Au1 Cl6 Cs2 Cu1 (I4/mmm), (100) facet, 3.6 Å thick film; PBEsol; ionization energy: 5.3 eV
Mo2S2SeTe, sheet; TASK (remark: doubtful); ionization energy: 5.1 eV
Ca4 S5 Sr1 (C2/m), (100) facet, 11.6 Å thick film; r2SCAN; ionization energy: 4.6 eV
As2 Mg2 Sr1 (P-3m1), (10-11) facet, 6.8 Å thick film; BEEF-vdW; ionization energy: 4.1 eV
Pb2 S2 Sn1 Te1 (P-3m1), (11-20) facet, 4.3 Å thick film; SG4; ionization energy: 4.6 eV
TiVO4 (P21/m), (001) surface, 17.9 Å film; PBEsol; ionization energy: 4.5 eV
Ga1 O3 Sc1 (C2/c), (001) facet, 5.3 Å thick film; HSE06; ionization energy: 7.3 eV
As4 Ba3 Mg2 (C2/m), (010) facet, 6.8 Å thick film; HSE06; ionization energy: 3.1 eV
Ag1 Ba1 Bi1 (P-6m2), (11-20) facet, 9.7 Å thick film; r2SCAN+SOC; ionization energy: 3.2 eV
S2 Sb6 Te7 (C2/m), (100) facet, 8.3 Å thick film; r2SCAN; ionization energy: 4.9 eV
O8 Si1 Sr1 V2 (P-3), (10-10) facet, 13.8 Å thick film; BEEF-vdW; ionization energy: 8.6 eV
Pb4 S1 Se4 Sn1 (I4/m), (100) facet, 9.5 Å thick film; N12-SX; ionization energy: 4.7 eV
Pt1 Se6 Sn2 (P-31m), 2D sheet, 4-layer stack; HSEsol; ionization energy: 6.3 eV
F6 Ge1 K2 (Fm-3m), (110) facet, 5.8 Å thick film; WC; ionization energy: 8.3 eV
Cs2ThI6 (Fm-3m), (111) surface, 13.7 Å film; r2SCAN; ionization energy: 6.2 eV
Ge1 N2 Sr1 (I-42d), (110) facet, 4.0 Å thick film; r2SCAN; ionization energy: 3.8 eV